DFT results

r2SCAN+rVV10 with HSE06 band edges predicts that interstitial Mg in orthorhombic Sb2Se3 [Pnma] (with the pure elements as reservoirs) (remark: a lower state may be missing; not checked against measurements) has a formation energy for EF in the middle of the band gap of -1.51 eV and a ground-state defect charge for EF − EV = Eg/2 of 2 e.